Calculated properties

Task: estimate the DFT (PBEsol) result for rhombohedral LiPd2Cu (space group R-3m, rhombohedral).
Answer: crystal density 8.83 g/cm³ and electronic DOS g(E_F) 0.42 per eV per atom

Q: What does DFT (PBEsol) give for tetragonal Pd2AgCd (space group I4/mmm, tetragonal)?
A: The logarithmically averaged phonon energy ħω_log is 12.5 meV and the λ⟨ω²⟩ is 19 meV².

Task: estimate the r2SCAN meta-GGA result for hexagonal TaSeS (space group P63/mmc, hexagonal).
Answer: flat-surface solar absorptance 62 % and visible light transmittance of a film 200 nm thick 5 %

Task: estimate the DFT (PBEsol) result for rhombohedral RbScP2O7 (space group R3m, rhombohedral).
Answer: crystal density 3.05 g/cm³

Task: estimate the DFT (PBEsol) result for tetragonal SrPd2Si2 (space group P4/nmm, tetragonal).
Answer: volume per atom 18.1 Å³ per atom

Q: What does r2SCAN meta-GGA give for ReBO4 (space group I41/amd)?
A: The enthalpy of formation is -1.75 eV per atom.

Q: What does r²SCAN with independent particles and HSE06's gap, at long wavelengths give for monoclinic SeIBr (space group Cm, monoclinic) (gap: HSE06, wavelength: 589, thickness: 500)?
A: The zero-frequency IPA refractive index n(0) is 2.98 and the zero-frequency birefringence at the independent-particle level is 1.683.

Task: estimate the HSE06 hybrid DFT result for tetragonal La2WO6 (space group I-42m, tetragonal).
Answer: theoretical E_g (direct) 5.76 eV